First-principles data

| Formula | System | Method | Distance from the Cl atom to its nearest neighbour, Ga (charge -2) [Å] | Displacement of the Cl atom from the lattice site (charge -2) [Å] |
|---|---|---|---|---|
| GaSb-I | substitutional Cl impurity at the Sb site (ClSb) | DD-RSH-CAM | 2.43 | 1.55 |